Simulation summary

* polar orthorhombic (Pca21) Hf0.5Zr0.5O2 with Al on 18.8% of the cation sites and compensating vacancies on 4.69% of the O sites, stress-free, one quasi-random Hf13Zr13Al6O61 cell: r2SCAN+rVV10 mean Bader charge of Al 2.58 e, mean Bader charge of Hf 2.71 e, mean Bader charge of Zr 2.69 e, mean Bader charge of O -1.40 e
* a-TiO2 with a surface OH coverage of 4.1 per nm², reaction BuPO3H2 → O2P(OH)Bu* + H* (by O-H scission; BuPO3H2 = butylphosphonic acid), in-plane cell area 1.46 nm²: optB88-vdW//r2SCAN+rVV10 (remark: r2SCAN+rVV10 missed its lab check on barriers; one patch of a glass that a learned potential made) activation barrier (from the adsorbed state) 0.37 eV, transition-state energy (relative to the separated reactants) -1.86 eV